{"compound": "ZrIr3B4", "space_group": "P63/m, #176", "method": "DFT (r2SCAN)", "total magnetic moment per atom [Bohr magnetons per atom]": 0.0}
{"compound": "BeAl2SiN4", "space_group": "I-42m, #121", "method": "r²SCAN+rVV10", "total magnetic moment per atom [Bohr magnetons per atom]": 0.0}
{"compound": "K4Sc14Se21", "space_group": "C2/m, #12", "method": "DFT (r2SCAN)", "total magnetic moment per atom [Bohr magnetons per atom]": 0.0}
{"compound": "Li10Lu10O19", "space_group": "P21/m", "method": "DFT (r2SCAN)", "total magnetic moment per atom [Bohr magnetons per atom]": 0.0}